HSE06 predicts that Ir substituting for W in hexagonal WSi2 (space group P6222) (1 in 9) has a calculated energy gap between occupied and unoccupied states of 0.000 eV. HSE06 gives orthorhombic La2Rh2Ga (110) (space group #64) (10.1 Å thick film) a WF of 3.1 eV. PBEsol gives the (100) surface of ZnP2 (space group Pna21) (18.4 Å film) an ionization potential of 5.0 eV. HSE06 predicts that the point defect Ti_Zr[0] (site 1 of 2) in monoclinic Zr2TiRuN4 (space group #11) (cell size N_atoms = 32) has a density of states within about 0.4 eV of the Fermi energy of 0.181 states/eV per atom. LDA gives a sheet of Sn2ZrF8 (space group C2/m) (1 layer) a calculated band gap of 4.4 eV. HSE06 predicts that TiRuO3 (space group R-3) has a calculated largest energy gap near the Fermi level of 1.625 eV and a calculated energy gap between occupied and unoccupied states of 1.625 eV. r²SCAN+D3(BJ) gives a neutral Cu interstitial in MgSnO2 (space group Aem2) (32-atom cell) a maximum host-atom displacement of 0.459 Å. DD-r²SCANH predicts that Li substituting for Sn in Ag2SnTiS4 (space group Pmn21) (1 in 4) (remark: doubtful) has a calculated largest energy gap near the Fermi level of 0.765 eV and a total spin moment ms of the cell of 1 μB. revM11 predicts that monoclinic PtS2O8 (space group #12) has a calculated largest energy gap near the Fermi level of 9.528 eV and a calculated energy gap between occupied and unoccupied states of 9.528 eV. r2SCAN predicts that the point defect V_Ti[0] (7-fold site) in tetragonal Ti2Ni2Sn (space group #136) (cell size N_atoms = 40) has a mean outward displacement of first-shell atoms from the defect site of 0.007 Å and a maximum host-atom displacement of 0.124 Å. PBEsol gives a neutral O vacancy (next to 2 Ta) in Ba3CoTa2O9 (space group P-3m1) (30-atom cell) a density of states within about 0.4 eV of the Fermi energy of 0.251 states/eV per atom, an electron spin polarization in an energy window around EF of -82.44 %, a total spin moment ms of the cell of 4.378 μB and a max. atomic spin moment ms of 2.298 μB. r2SCAN predicts that trigonal BeZn2Se2Te (11-20) (space group #156) (8.0 Å thick film) has a calculated band gap of 2.6 eV.